Relaxed structures from a DFT study of Ta substituting for Rh at the Σ3 (111)[1-10] symmetric tilt grain boundary in CsCl-type RhAl

They can include metastable forms and reference structures, such as a clean host or a free molecule. Learned potentials proposed many of the starting structures, and made any amorphous part.

A periodic cell (Al56Rh55Ta), relaxed in r2SCAN with the first 20 atoms held:
112
Lattice="8.4246 0 0 4.2123 7.2959 0 0 0 24.8671" pbc="T T T"
Rh 2.106 1.216 0
Rh 6.318 1.216 0
Rh 4.212 4.864 0
Rh 8.425 4.864 0
Al 0 0 1.223
Al 4.212 0 1.223
Al 2.106 3.648 1.223
Al 6.318 3.648 1.223
Rh 4.212 2.432 1.934
Rh 8.425 2.432 1.934
Rh 6.318 6.08 1.934
Rh 10.531 6.08 1.934
Rh 4.212 2.432 22.933
Rh 8.425 2.432 22.933
Rh 6.318 6.08 22.933
Rh 10.531 6.08 22.933
Al 0 0 23.644
Al 4.212 0 23.644
Al 2.106 3.648 23.644
Al 6.318 3.648 23.644
Al 2.106 1.215 2.706
Al 6.319 1.215 2.705
Al 4.212 4.864 2.706
Al 8.424 4.864 2.704
Rh 2.106 3.647 3.672
Rh 6.319 3.647 3.671
Rh 4.212 7.295 3.672
Rh 8.425 7.294 3.671
Al 4.213 2.43 4.466
Al 8.425 2.429 4.473
Al 6.318 6.079 4.473
Al 10.531 6.079 4.473
Rh 2.107 1.215 5.348
Rh 6.318 1.215 5.347
Rh 4.212 4.861 5.347
Rh 8.425 4.862 5.348
Al 2.105 3.646 6.207
Al 6.321 3.646 6.206
Al 4.213 7.293 6.207
Al 8.425 7.291 6.206
Rh 4.213 2.429 7.051
Rh 8.425 2.428 7.059
Rh 6.319 6.076 7.058
Rh 10.531 6.076 7.059
Al 2.102 1.208 7.942
Al 6.324 1.208 7.941
Al 4.213 4.865 7.942
Al 8.425 4.859 7.931
Rh 6.325 3.647 8.736
Rh 10.525 3.646 8.737
Rh 4.213 7.291 8.739
Rh 8.425 7.284 8.736
Al 4.214 2.426 9.623
Al 8.425 2.412 9.712
Al 6.306 6.082 9.711
Al 10.545 6.082 9.711
Rh 2.119 1.218 10.477
Rh 6.308 1.217 10.475
Rh 4.213 4.845 10.476
Rh 8.425 4.859 10.462
Al 6.362 3.666 11.211
Al 10.489 3.668 11.211
Al 8.426 7.243 11.21
Al 4.213 7.291 11.201
Ta 4.212 2.432 12.434
Rh 8.425 2.404 12.434
Rh 6.293 6.095 12.435
Rh 10.556 6.095 12.432
Al 6.36 3.668 13.656
Al 10.487 3.667 13.656
Al 8.423 7.243 13.657
Al 4.212 7.291 13.665
Rh 2.117 1.217 14.392
Rh 6.305 1.218 14.39
Rh 4.211 4.845 14.391
Rh 8.424 4.86 14.405
Al 4.211 2.426 15.243
Al 8.424 2.412 15.155
Al 6.304 6.082 15.156
Al 10.543 6.082 15.156
Rh 6.324 3.647 16.13
Rh 10.524 3.647 16.131
Rh 4.211 7.292 16.128
Rh 8.424 7.284 16.131
Al 2.101 1.209 16.926
Al 6.322 1.209 16.925
Al 4.212 4.865 16.925
Al 8.424 4.86 16.936
Rh 4.212 2.429 17.816
Rh 8.424 2.428 17.808
Rh 6.318 6.076 17.808
Rh 10.53 6.076 17.809
Al 6.32 3.646 18.66
Al 10.528 3.646 18.661
Al 4.212 7.293 18.66
Al 8.424 7.291 18.661
Rh 2.107 1.215 19.52
Rh 6.317 1.215 19.52
Rh 4.212 4.861 19.52
Rh 8.424 4.862 19.519
Al 4.212 2.43 20.401
Al 8.424 2.429 20.394
Al 6.318 6.079 20.394
Al 10.531 6.079 20.394
Rh 2.105 3.648 21.195
Rh 6.319 3.647 21.196
Rh 4.212 7.295 21.195
Rh 8.424 7.294 21.195
Al 2.106 1.215 22.161
Al 6.319 1.215 22.162
Al 4.212 4.864 22.161
Al 8.425 4.864 22.163

A periodic cell (Al56Rh55Ta), relaxed in r2SCAN with the first 20 atoms held:
112
Lattice="8.4246 0 0 4.2123 7.2959 0 0 0 24.8671" pbc="T T T"
Rh 2.106 1.216 0
Rh 6.318 1.216 0
Rh 4.212 4.864 0
Rh 8.425 4.864 0
Al 0 0 1.223
Al 4.212 0 1.223
Al 2.106 3.648 1.223
Al 6.318 3.648 1.223
Rh 4.212 2.432 1.934
Rh 8.425 2.432 1.934
Rh 6.318 6.08 1.934
Rh 10.531 6.08 1.934
Rh 4.212 2.432 22.933
Rh 8.425 2.432 22.933
Rh 6.318 6.08 22.933
Rh 10.531 6.08 22.933
Al 0 0 23.644
Al 4.212 0 23.644
Al 2.106 3.648 23.644
Al 6.318 3.648 23.644
Al 2.106 1.215 2.713
Al 6.318 1.216 2.706
Al 4.213 4.863 2.706
Al 8.424 4.863 2.706
Rh 2.106 3.646 3.677
Rh 6.319 3.646 3.678
Rh 4.212 7.295 3.677
Rh 8.424 7.295 3.677
Al 4.211 2.429 4.476
Al 8.426 2.429 4.476
Al 6.319 6.079 4.475
Al 10.531 6.078 4.466
Rh 2.106 1.214 5.363
Rh 6.318 1.21 5.357
Rh 4.209 4.864 5.357
Rh 8.428 4.864 5.357
Al 0.006 0 6.217
Al 4.207 0 6.217
Al 2.106 3.638 6.217
Al 6.319 3.644 6.212
Rh 4.205 2.424 7.07
Rh 8.433 2.423 7.07
Rh 6.319 6.085 7.069
Rh 10.531 6.076 7.069
Al 6.319 1.221 7.934
Al 4.221 4.854 7.934
Al 8.417 4.854 7.934
Al 2.106 1.211 8.019
Rh 6.319 3.643 8.741
Rh 0.025 0.009 8.778
Rh 4.187 0.009 8.778
Rh 2.107 3.615 8.778
Al 10.531 6.074 9.609
Al 4.198 2.418 9.694
Al 8.441 2.417 9.695
Al 6.319 6.091 9.693
Rh 6.319 1.244 10.469
Rh 4.242 4.842 10.47
Rh 8.395 4.841 10.469
Al 6.318 3.642 11.204
Al 10.53 3.901 11.2
Al 8.649 7.16 11.2
Al 12.415 7.162 11.199
Ta 2.11 1.209 11.319
Rh 4.178 2.414 12.395
Rh 8.46 2.412 12.394
Rh 6.319 6.11 12.395
Rh 10.533 6.075 12.506
Al 0.011 0 13.645
Al 4.203 0 13.645
Al 2.107 3.632 13.646
Al 6.32 3.642 13.684
Rh 2.107 1.211 14.303
Rh 6.319 1.224 14.368
Rh 4.226 4.851 14.368
Rh 8.414 4.851 14.369
Al 4.212 2.426 15.162
Al 8.427 2.426 15.161
Al 6.319 6.076 15.161
Al 10.532 6.073 15.166
Rh 0.011 0.001 16.101
Rh 4.203 0.001 16.101
Rh 2.107 3.631 16.101
Rh 6.319 3.644 16.124
Al 2.107 1.211 16.927
Al 6.319 1.209 16.916
Al 4.21 4.86 16.916
Al 8.428 4.861 16.917
Rh 4.214 2.429 17.794
Rh 8.424 2.429 17.793
Rh 6.319 6.074 17.794
Rh 10.531 6.077 17.79
Al 2.107 3.644 18.65
Al 6.319 3.644 18.662
Al 4.213 7.293 18.651
Al 8.425 7.293 18.651
Rh 2.106 1.214 19.509
Rh 6.319 1.213 19.507
Rh 4.212 4.862 19.508
Rh 8.426 4.862 19.508
Al 4.213 2.43 20.391
Al 8.425 2.43 20.391
Al 6.319 6.078 20.391
Al 10.531 6.078 20.392
Rh 2.107 3.647 21.189
Rh 6.319 3.647 21.192
Rh 4.212 7.294 21.189
Rh 8.425 7.294 21.19
Al 2.106 1.215 22.159
Al 6.319 1.215 22.157
Al 4.212 4.864 22.158
Al 8.425 4.864 22.159

A slab (Al56Rh55Ta), relaxed in r2SCAN with the first 20 atoms held:
112
Lattice="8.4246 0 0 4.2123 7.2959 0 0 0 36.31" pbc="T T F"
Rh 4.208 2.438 16.63
Rh 8.42 2.438 16.63
Rh 6.314 6.086 16.63
Rh 10.526 6.086 16.63
Al 4.208 0.006 17.323
Al 8.421 0.006 17.323
Al 6.314 3.654 17.323
Al 10.527 3.654 17.323
Rh 2.102 1.222 18.542
Rh 6.314 1.222 18.542
Rh 4.208 4.87 18.542
Rh 8.42 4.87 18.542
Al 4.208 0.006 19.759
Al 8.421 0.006 19.759
Al 6.314 3.654 19.759
Al 10.527 3.654 19.759
Rh 4.208 2.438 20.448
Rh 8.42 2.438 20.448
Rh 6.314 6.086 20.448
Rh 10.526 6.086 20.448
Rh 10.527 6.082 6.326
Rh 4.035 2.335 6.578
Rh 8.595 2.335 6.578
Rh 6.315 6.284 6.576
Al 10.527 3.862 7.031
Al 8.604 7.193 7.031
Al 12.45 7.193 7.032
Al 6.315 3.651 7.199
Ta 2.103 1.219 7.689
Rh 6.315 1.246 8.052
Rh 4.232 4.854 8.052
Rh 8.398 4.854 8.052
Al 10.527 6.083 8.834
Al 4.269 2.47 8.971
Al 8.36 2.47 8.971
Al 6.315 6.014 8.971
Rh 0.022 0.02 9.751
Rh 4.182 0.02 9.751
Rh 2.102 3.623 9.752
Rh 6.315 3.652 9.842
Al 2.102 1.22 10.589
Al 6.315 1.193 10.591
Al 4.185 4.882 10.591
Al 8.444 4.882 10.591
Rh 4.208 2.437 11.51
Rh 8.421 2.437 11.51
Rh 6.315 6.085 11.511
Rh 10.527 6.085 11.474
Al 4.21 0.004 12.309
Al 8.419 0.004 12.309
Al 6.314 3.653 12.347
Al 10.527 3.655 12.309
Rh 2.102 1.222 13.197
Rh 6.314 1.219 13.194
Rh 4.206 4.871 13.194
Rh 8.423 4.871 13.194
Al 4.207 2.437 14.084
Al 8.422 2.437 14.084
Al 6.314 6.087 14.083
Al 10.526 6.085 14.071
Rh 4.209 0.005 14.873
Rh 8.419 0.005 14.873
Rh 6.314 3.654 14.878
Rh 10.526 3.655 14.873
Al 2.102 1.222 15.838
Al 6.314 1.22 15.838
Al 4.207 4.871 15.838
Al 8.422 4.871 15.838
Al 2.102 1.222 21.248
Al 6.314 1.222 21.248
Al 4.208 4.87 21.248
Al 8.42 4.87 21.248
Rh 4.208 0.006 22.202
Rh 8.42 0.006 22.202
Rh 6.314 3.654 22.202
Rh 10.526 3.654 22.202
Al 4.208 2.438 23.013
Al 8.42 2.438 23.013
Al 6.314 6.086 23.013
Al 10.526 6.086 23.013
Rh 2.102 1.222 23.877
Rh 6.314 1.222 23.877
Rh 4.208 4.87 23.877
Rh 8.42 4.87 23.877
Al 4.208 0.006 24.753
Al 8.42 0.006 24.753
Al 6.314 3.654 24.753
Al 10.526 3.654 24.753
Rh 4.208 2.438 25.588
Rh 8.42 2.438 25.588
Rh 6.314 6.086 25.588
Rh 10.526 6.086 25.588
Al 2.102 1.222 26.475
Al 6.314 1.222 26.475
Al 4.208 4.87 26.475
Al 8.42 4.87 26.475
Rh 4.208 0.007 27.26
Rh 8.42 0.007 27.26
Rh 6.314 3.655 27.26
Rh 10.526 3.655 27.26
Al 4.208 2.439 28.316
Al 8.42 2.439 28.316
Al 6.314 6.087 28.316
Al 10.526 6.087 28.316
Rh 2.102 1.224 28.96
Rh 6.314 1.224 28.96
Rh 4.208 4.872 28.96
Rh 8.42 4.872 28.96
Al 4.208 0.007 29.818
Al 8.42 0.007 29.818
Al 6.314 3.654 29.818
Al 10.526 3.655 29.818

A slab (Al56Rh55Ta), relaxed in r2SCAN with the first 20 atoms held:
112
Lattice="8.4246 0 0 4.2123 7.2959 0 0 0 36.31" pbc="T T F"
Rh 4.208 2.438 16.63
Rh 8.42 2.438 16.63
Rh 6.314 6.086 16.63
Rh 10.526 6.086 16.63
Al 4.208 0.006 17.323
Al 8.421 0.006 17.323
Al 6.314 3.654 17.323
Al 10.527 3.654 17.323
Rh 2.102 1.222 18.542
Rh 6.314 1.222 18.542
Rh 4.208 4.87 18.542
Rh 8.42 4.87 18.542
Al 4.208 0.006 19.759
Al 8.421 0.006 19.759
Al 6.314 3.654 19.759
Al 10.527 3.654 19.759
Rh 4.208 2.438 20.448
Rh 8.42 2.438 20.448
Rh 6.314 6.086 20.448
Rh 10.526 6.086 20.448
Ta 4.208 2.438 6.529
Rh 8.421 2.366 6.475
Rh 6.252 6.122 6.475
Rh 10.589 6.122 6.475
Al 6.537 3.782 7.066
Al 10.304 3.782 7.066
Al 8.42 7.044 7.067
Al 8.421 0.005 7.164
Rh 2.315 1.344 7.915
Rh 6.101 1.344 7.915
Rh 4.208 4.625 7.915
Rh 8.421 4.868 8.149
Al 8.42 2.384 8.855
Al 6.268 6.111 8.855
Al 10.572 6.111 8.855
Al 4.208 2.437 9.165
Rh 8.42 0.006 9.765
Rh 6.321 3.657 9.783
Rh 10.52 3.657 9.783
Rh 8.42 7.292 9.783
Al 2.097 1.218 10.564
Al 6.319 1.218 10.564
Al 4.208 4.875 10.564
Al 8.42 4.868 10.629
Rh 8.42 2.432 11.478
Rh 6.309 6.088 11.478
Rh 10.531 6.088 11.478
Rh 4.208 2.438 11.57
Al 8.42 0.005 12.32
Al 6.322 3.657 12.317
Al 10.519 3.657 12.317
Al 8.42 7.292 12.316
Rh 2.098 1.219 13.194
Rh 6.318 1.219 13.194
Rh 4.208 4.874 13.194
Rh 8.42 4.87 13.2
Al 4.208 2.438 14.109
Al 8.42 2.434 14.071
Al 6.311 6.087 14.071
Al 10.53 6.087 14.071
Rh 4.208 0.002 14.874
Rh 8.42 0.006 14.876
Rh 6.317 3.655 14.874
Rh 10.524 3.655 14.874
Al 2.1 1.221 15.835
Al 6.315 1.221 15.835
Al 4.208 4.871 15.835
Al 8.42 4.87 15.843
Al 2.102 1.222 21.247
Al 6.314 1.222 21.247
Al 4.208 4.87 21.247
Al 8.42 4.87 21.248
Rh 4.208 0.006 22.202
Rh 8.42 0.006 22.201
Rh 6.314 3.654 22.202
Rh 10.526 3.654 22.202
Al 4.208 2.438 23.013
Al 8.42 2.438 23.013
Al 6.314 6.086 23.013
Al 10.526 6.086 23.013
Rh 2.102 1.222 23.877
Rh 6.314 1.222 23.877
Rh 4.208 4.87 23.877
Rh 8.42 4.87 23.877
Al 4.208 0.006 24.753
Al 8.42 0.006 24.753
Al 6.314 3.654 24.753
Al 10.526 3.654 24.753
Rh 4.208 2.438 25.588
Rh 8.42 2.438 25.588
Rh 6.314 6.086 25.588
Rh 10.526 6.086 25.588
Al 2.102 1.222 26.475
Al 6.314 1.222 26.475
Al 4.208 4.87 26.476
Al 8.42 4.87 26.476
Rh 4.208 0.007 27.26
Rh 8.42 0.007 27.26
Rh 6.314 3.655 27.26
Rh 10.526 3.655 27.26
Al 4.208 2.439 28.317
Al 8.42 2.439 28.317
Al 6.314 6.087 28.317
Al 10.526 6.087 28.317
Rh 2.102 1.224 28.96
Rh 6.314 1.224 28.96
Rh 4.208 4.872 28.96
Rh 8.42 4.872 28.96
Al 4.208 0.007 29.818
Al 8.42 0.007 29.818
Al 6.314 3.655 29.818
Al 10.526 3.654 29.818

A slab (Al56Rh55Ta), relaxed in r2SCAN with the first 20 atoms held:
112
Lattice="8.4246 0 0 4.2123 7.2959 0 0 0 36.31" pbc="T T F"
Rh 4.208 2.438 16.63
Rh 8.42 2.438 16.63
Rh 6.314 6.086 16.63
Rh 10.526 6.086 16.63
Al 4.208 0.006 17.323
Al 8.421 0.006 17.323
Al 6.314 3.654 17.323
Al 10.527 3.654 17.323
Rh 2.102 1.222 18.542
Rh 6.314 1.222 18.542
Rh 4.208 4.87 18.542
Rh 8.42 4.87 18.542
Al 4.208 0.006 19.759
Al 8.421 0.006 19.759
Al 6.314 3.654 19.759
Al 10.527 3.654 19.759
Rh 4.208 2.438 20.448
Rh 8.42 2.438 20.448
Rh 6.314 6.086 20.448
Rh 10.526 6.086 20.448
Rh 8.42 2.46 6.523
Rh 6.332 6.075 6.523
Rh 10.508 6.075 6.523
Al 8.42 0.007 7.088
Al 6.325 3.661 7.168
Al 10.515 3.661 7.168
Al 8.42 7.29 7.168
Rh 2.127 1.236 8.083
Rh 6.289 1.236 8.083
Rh 4.208 4.841 8.082
Rh 8.42 4.87 8.118
Al 4.208 2.438 8.774
Al 8.42 2.436 8.903
Al 6.312 6.087 8.903
Al 10.528 6.087 8.903
Rh 4.208 0.019 9.798
Rh 8.42 0.006 9.817
Rh 2.112 3.648 9.798
Rh 6.303 3.648 9.798
Al 2.105 1.224 10.59
Al 6.31 1.224 10.59
Al 4.208 4.865 10.589
Al 8.42 4.869 10.599
Rh 4.208 2.438 11.494
Rh 8.42 2.442 11.501
Rh 6.318 6.084 11.501
Rh 10.522 6.084 11.501
Al 4.208 0.008 12.319
Al 8.42 0.005 12.323
Al 6.312 3.652 12.319
Al 10.528 3.652 12.319
Rh 2.1 1.221 13.198
Rh 6.316 1.221 13.198
Rh 4.208 4.872 13.198
Rh 8.42 4.87 13.206
Al 4.208 2.437 14.065
Al 8.42 2.437 14.075
Al 6.314 6.085 14.075
Al 10.526 6.085 14.075
Rh 4.208 0.007 14.877
Rh 8.42 0.005 14.878
Rh 6.312 3.653 14.877
Rh 10.528 3.653 14.877
Al 2.102 1.222 15.832
Al 6.314 1.222 15.832
Al 4.208 4.87 15.832
Al 8.42 4.87 15.834
Al 2.1 1.221 21.245
Al 6.316 1.221 21.245
Al 4.208 4.872 21.244
Al 8.42 4.869 21.235
Rh 4.208 0 22.207
Rh 8.42 0.005 22.205
Rh 6.318 3.655 22.206
Rh 10.522 3.655 22.206
Al 4.208 2.436 22.97
Al 8.42 2.431 23.012
Al 6.309 6.087 23.012
Al 10.531 6.087 23.012
Rh 2.099 1.219 23.883
Rh 6.317 1.219 23.883
Rh 4.208 4.871 23.882
Rh 8.42 4.868 23.881
Al 8.42 0.003 24.76
Al 6.319 3.654 24.76
Al 10.521 3.654 24.76
Al 8.42 7.293 24.76
Rh 4.208 2.435 25.512
Rh 8.42 2.424 25.608
Rh 6.304 6.088 25.608
Rh 10.536 6.088 25.608
Al 8.42 4.867 26.428
Al 2.096 1.215 26.507
Al 6.32 1.215 26.507
Al 4.208 4.874 26.506
Rh 8.42 0.003 27.318
Rh 6.323 3.655 27.282
Rh 10.517 3.655 27.282
Rh 8.42 7.288 27.281
Al 4.208 2.433 27.929
Al 8.42 2.396 28.326
Al 6.28 6.101 28.324
Al 10.56 6.101 28.324
Rh 8.42 4.867 28.891
Rh 2.214 1.284 29.098
Rh 6.202 1.284 29.098
Rh 4.208 4.739 29.094
Al 8.42 0.002 29.821
Al 8.42 7.048 29.946
Al 6.533 3.776 29.954
Al 10.307 3.776 29.954
Ta 4.208 2.438 30.523

A slab (Al56Rh55Ta, net moment 2.2 μB), relaxed in r2SCAN with the first 20 atoms held:
112
Lattice="8.4246 0 0 4.2123 7.2959 0 0 0 36.31" pbc="T T F"
Rh 4.208 2.438 16.63
Rh 8.42 2.438 16.63
Rh 6.314 6.086 16.63
Rh 10.526 6.086 16.63
Al 4.208 0.006 17.323
Al 8.421 0.006 17.323
Al 6.314 3.654 17.323
Al 10.527 3.654 17.323
Rh 2.102 1.222 18.542
Rh 6.314 1.222 18.542
Rh 4.208 4.87 18.542
Rh 8.42 4.87 18.542
Al 4.208 0.006 19.759
Al 8.421 0.006 19.759
Al 6.314 3.654 19.759
Al 10.527 3.654 19.759
Rh 4.208 2.438 20.448
Rh 8.42 2.438 20.448
Rh 6.314 6.086 20.448
Rh 10.526 6.086 20.448
Rh 8.42 2.46 6.524
Rh 6.332 6.075 6.525
Rh 10.508 6.075 6.525
Al 8.42 0.007 7.089
Al 6.325 3.661 7.169
Al 10.515 3.661 7.169
Al 8.42 7.29 7.169
Rh 2.127 1.236 8.084
Rh 6.289 1.236 8.084
Rh 4.208 4.841 8.082
Rh 8.42 4.87 8.119
Al 4.208 2.438 8.775
Al 8.42 2.436 8.904
Al 6.312 6.087 8.904
Al 10.528 6.087 8.904
Rh 4.208 0.019 9.799
Rh 8.42 0.006 9.817
Rh 2.112 3.648 9.798
Rh 6.303 3.648 9.798
Al 2.105 1.224 10.591
Al 6.311 1.224 10.591
Al 4.208 4.865 10.59
Al 8.42 4.869 10.6
Rh 4.208 2.438 11.494
Rh 8.42 2.443 11.502
Rh 6.318 6.084 11.501
Rh 10.522 6.084 11.501
Al 4.208 0.008 12.32
Al 8.42 0.005 12.324
Al 6.312 3.652 12.32
Al 10.529 3.652 12.32
Rh 2.1 1.221 13.198
Rh 6.316 1.221 13.198
Rh 4.208 4.872 13.198
Rh 8.42 4.87 13.207
Al 4.208 2.437 14.065
Al 8.42 2.437 14.075
Al 6.314 6.085 14.075
Al 10.526 6.085 14.075
Rh 4.208 0.007 14.877
Rh 8.42 0.005 14.879
Rh 6.312 3.653 14.878
Rh 10.528 3.652 14.878
Al 2.102 1.222 15.833
Al 6.314 1.222 15.833
Al 4.208 4.87 15.832
Al 8.42 4.87 15.834
Al 2.101 1.221 21.246
Al 6.315 1.221 21.246
Al 4.208 4.871 21.246
Al 8.42 4.869 21.235
Rh 4.208 0.001 22.206
Rh 8.42 0.005 22.205
Rh 6.317 3.655 22.206
Rh 10.523 3.655 22.206
Al 4.208 2.437 22.976
Al 8.42 2.432 23.012
Al 6.31 6.087 23.012
Al 10.531 6.087 23.012
Rh 2.1 1.219 23.884
Rh 6.316 1.219 23.884
Rh 4.208 4.87 23.884
Rh 8.42 4.868 23.877
Al 8.42 0.004 24.761
Al 6.318 3.654 24.758
Al 10.522 3.654 24.758
Al 8.42 7.295 24.758
Rh 4.208 2.435 25.525
Rh 8.42 2.425 25.603
Rh 6.305 6.088 25.603
Rh 10.535 6.088 25.603
Al 8.42 4.867 26.423
Al 2.096 1.215 26.51
Al 6.32 1.215 26.51
Al 4.208 4.874 26.51
Rh 8.42 0.004 27.314
Rh 6.32 3.654 27.275
Rh 10.52 3.654 27.275
Rh 8.42 7.291 27.275
Al 4.208 2.434 27.967
Al 8.42 2.395 28.321
Al 6.279 6.102 28.319
Al 10.561 6.102 28.319
Rh 8.42 4.867 28.883
Rh 2.19 1.27 29.097
Rh 6.226 1.27 29.097
Rh 4.208 4.766 29.095
Al 8.42 0.001 29.838
Al 6.524 3.769 29.917
Al 10.316 3.769 29.917
Al 8.42 7.059 29.913
Ta 4.208 2.438 30.543
